Simulation summary

Within ωB97M-V//r2SCAN+rVV10, CF2 on clean amorphous HfO2 (coverage 0.84 per nm², reacted: split into CF (on Hf and O) and F (on Hf), 1 C-F bond opened) (remark: not checked against measurements; one small patch, and a learned potential made the glass; other products may be lower) is found to have a reaction energy for chemisorption from the gas, with reaction at the surface (negative = exothermic) of -3.94 eV.
Within HSE, orthorhombic Pca2_1 HfO2 with La and Y on 3.12% and 3.12% of the cation sites and compensating V_O on 1.56% of the O sites (zero external stress, random alloy modelled by one Hf30LaYO63 SQS) (remark: not checked against measurements) is found to have a mean optical dielectric constant of 4.38.
the gas-phase ligand exchange NiCp(NO) + AlH3 → NiH(NO) + AlH2Cp was studied in ωB97M-V//ωB97X-D3(BJ) (remark: not checked against measurements; spin-contaminated), where its enthalpy change at 298 K from the separated reactants to the singlet activated complex of step 1 of 2 equals -16.4 kJ/mol.
Within HISS, a Si vacancy defect near the (001) Si/Al2O3 interface (8.6 Å into the Si from interface 2, the lower (001) face of Si against Al2O3, at a site bonded to 4 Si) (remark: one site in one model; shallow levels aren't counted; a nearby site is lower; a lower state of another sort isn't counted; a broken-symmetry spin state) is found to have a stable defect charge at EF − EV = 0, with EV that of Si of 1 e and an equilibrium defect charge for the Fermi level at EC of Si of -2 e.
Within GGA-PBEsol, planar-constrained hexagonal h-GaN with 8.33% of the cations replaced by Be and 8.33% by Ti (zero external stress, random alloy modelled by one Ga40Be4Ti4N48 SQS) (remark: not checked against measurements) is found to have a relative energy with respect to the wurtzite phase of 352.8 meV per formula unit.
An N atom (bonded to 2 C and Ta, and to Si of the surface; one of 2 alike) of intact adsorbed Ta(NtBu)(NEt2)3 on clean Si(100)-p(2×2) surface with asymmetric dimers (adsorbate coverage of 0.42 per nm²) was studied in PBEsol ΔSCF on r2SCAN+rVV10 geometries (remark: not checked against measurements; at best metastable, as a reacted form is lower), where its N 1s core-level shift relative to N bonded to 2 C and Ta in gas-phase Ta(NtBu)(NEt2)3 equals 1.19 eV.
an O vacancy with added 2 H near the interface of amorphous Al2O3 on ZnO(11-20) (within non-crystalline Al2O3, 0.5 Å from interface no. 1) was studied in HSE (remark: one site in one model; a lower structure may be missing; not checked against measurements), where its reaction energy ΔE of passivation by atom exchange with H2 molecules, for a Fermi level in the middle of the ZnO band gap (ΔE < 0 if exothermic) equals -0.68 eV.
Within rev-vdW-DF2, SiHF adsorbed on the Ir(100) surface is found to have a total net Bader charge summed over the adsorbate atoms of 0.70 e, a work function change upon adsorption at one adsorbate per 1.19 nm² of 0.07 eV and a highest-frequency harmonic mode of the adsorbate of 2123 1/cm.
Iridium incorporated on the titanium sublattice (Ir_Ti) in tetragonal strontium titanate (charge -1, atom: Ti with 6 O at 1.88 to 1.98 Å, 3.9 Å from the defect) was studied in PBEsol ΔSCF on r2SCAN geometries (remark: such values missed their lab check, which had only other elements), where its Ti 2p core-level binding energy shift from the defect-free crystal equals -0.43 eV.
Within B2GP-PLYP-D3(BJ)//ωB97X-D3(BJ), the gas-phase dissociative ionization e⁻ + Si(NMe2)(OH) → Si(OH) + NMe2⁺ (rearranged) + 2 e⁻ (remark: not checked against measurements) is found to have a thermodynamic threshold (T = 0 K) of 9.74 eV.
Within harmonic transition-state theory on rev-vdW-DF2, the transfer of one hydrogen atom from SiH2I2* to the surface, leaving SiHI2*, on I-modified NiSi(111) (Ni/Si-terminated, 5.2 preadsorbed I/nm²) (cell cross-section 1.16 nm^2) (remark: this method missed its lab check on clean surfaces' barriers; the layer rearranges into a higher form than its reference, and a lower one may exist; an adsorbed state may be short-lived) is found to have a log10 of the reverse reaction rate per site in s⁻¹ at unit coverages and 300 °C of 7.2.
Within LAK on r2SCAN geometries, an O atom (bonded to 3 In and 1 Ga; 3.08 Å from the defect) at interstitial H (charge -1; as a hydroxyl; nearest metals Zn at 2.3 Å, In at 2.5 Å, Zn at 2.5 Å, In at 2.7 Å and In at 3.0 Å) in a-InGaZnO (In:Ga:Zn = 3:1:1) (remark: such values missed their lab check; a learned potential made the glass; metals trap two of the electrons, and in HSE06 such forms are almost never as stable as charge +1) is found to have a ¹⁷O quadrupole coupling constant (C_Q) of -1.60 MHz.
Within RPBE//r2SCAN+rVV10, the reaction H* + H* → H2(g) (recombinative desorption) at two bonded surface atoms (Ga-H and P-H) on otherwise clean GaP(110) (1.25 nm² cell) (remark: r2SCAN+rVV10 missed its lab check on barriers; a higher saddle may lie on the way; a state may be no true minimum) is found to have a reverse activation barrier Ea,r with respect to the adsorbed products of 1.38 eV.
Anti-site disordering in Nb3Al (triniobium aluminide) (space group Pm-3n, no. 223) (direction-averaged, atomic motion neglected, long-range order 0.00, ordered limit 1, random limit 0) was studied in PBEsol + Kubo-Greenwood (remark: not checked against measurements), where its residual resistivity ρ0 equals 110 micro-ohm cm.
Within r²SCAN, a Zn atom (bonded to 4 O; 2.55 Å from the defect) at interstitial H (charge -1; as a hydroxyl; nearest metals Zn at 2.3 Å, In at 2.4 Å, Zn at 2.5 Å, Zn at 2.6 Å and In at 3.1 Å) in amorphous In-Zn oxide (In:Zn = 1:2) (remark: such values missed their lab check; a learned potential made the glass; it may ionize in a larger cell; metals trap two of the electrons, and in HSE06 such forms are almost never as stable as charge +1; includes a lasting rearrangement of the glass) is found to have an electric quadrupole interaction constant C_Q(⁶⁷Zn) of 23.9 MHz and a quadrupole asymmetry parameter η of 0.25.
The sulfur–beryllium complex (S_C–Be_Si) in 4H-silicon carbide (space group P63mc, no. 186) (4H polytype, charge +1, spin 1/2, on the hexagonal site of Si and the quasi-cubic site of C, about C1 symmetry, nucleus: Si with 4 C at 1.87 to 1.89 Å, 1.87 Å from the atom with the most spin, the lower in isotropic coupling's size of 2 such) was studied in DD-PBE0 on HSE06 geometries (remark: the isotropic part lacks core polarization), where its ²⁹Si a_iso equals 20.4 MHz and its ²⁹Si anisotropic hyperfine parameter b (with A∥ = a + 2b) equals 0.45 MHz.
The band of the Al-O stretch of O bonded to Al and two Zn (mixed with the skeletal bend at Zn bonded to four O; one mode per cell) at the reacting site before the step O-AlCl2* + H2O → O-AlCl(OH)* + HCl (earlier: AlCl3 monomer binds at O-H and loses Cl as HCl) on amorphous InGaZnO4 slab bearing 6.9 OH per square nanometer of surface (supercell cross-section 1.2 nm²) was studied in GGA-PBEsol (remark: one small patch, and a learned potential made the glass), where its mean length of the bonds involved in the stretch equals 1.738 Å.
Within LAK on r2SCAN geometries, the O atom (of those within 4 Å) whose 1s level changes most at an O vacancy holding one H (charge +1) in a-InGaZnO (In:Ga:Zn = 2:1:1) (remark: such values missed their lab check; a learned potential made the glass; some sites include a lasting rearrangement of the glass) is found to have an unsigned ¹⁷O QCC (C_Q), avg. of the 5 O(3 In, 1 Ga) sites of 2.11 MHz.
Within DD-r2SCAN, the oxygen self-interstitial (O_i) in monoclinic gallium oxide (net magnetization 1 μB (q = +1), 0 μB (q = 0)) (remark: the host also self-traps holes; such barriers missed their lab check, and real ones can be far lower) is found to have a Marcus barrier height for hole trapping at the defect with charge 0 of 0.02 eV.
CH3CH2O(ads) on Mo(110) with an initial EtCp coverage of 2.3 per nm² (cell cross-section 1.75 nm^2) was studied in r2SCAN+rVV10//rev-vdW-DF2 (remark: the same calculation in rev-vdW-DF2 missed its lab check on clean surfaces), where its ΔE_form with CH4, H2O and H2 gases as the energy reference equals 0.23 eV.
The band of the scissor of CH2 bonded to C and three Ru (one mode per cell) at the reacting site after the step ZnEt2 → ZnEt* + Et* on bare Ru(0001) (1.0 nm² cell) was studied in GGA-PBEsol (remark: not checked against measurements; the product may have lower forms), where its surface-normal component of the infrared intensity per cell equals 0.1 km/mol.
Within optB86b-vdW, a 4-layer stack of H-MoTe2 in AbA BcB CaC BcB stacking (stacking sequence read from the bottom up, capital letters denote anions) (remark: not checked against measurements; sensitive to the choice of valence shells) is found to have an interlayer binding energy Eb per interface of 24.89 meV/Å².
Within RPBE//rev-vdW-DF2, CH3CH2I* → CH3CHI* + H* on Cp-precovered Rh(111) (1.9 Cp/nm²) (cell cross-section 1.57 nm^2) (remark: only an estimate, as no saddle converged; a reactant or product has no intact minimum; the clean surface's cell may differ in width; the clean surface's value is doubtful; further bonds break past the saddle) is found to have a ΔEa,app (covered − clean), with gas-phase reference states of 0.45 eV.
Within optB88-vdW//rev-vdW-DF2, the conversion of surface-bound AlH(N(CH3)3) to surface-bound Al(N(CH3)3) plus one H adatom on the aluminum/ruthenium-terminated (110) face of RuAl (remark: the same calculation in rev-vdW-DF2 missed its lab check) is found to have an activation energy from the adsorbed reactant of 0.05 eV.